{"compound": "Ba2SiGeTe6", "space_group": "P1, No. 1", "method": "HSEsol", "remark": "doubtful: it includes the strain energy of another functional's geometry", "mixing enthalpy with respect to P-1 BaSiTe3 and P-1 BaGeTe3 [meV per atom]": -2.053}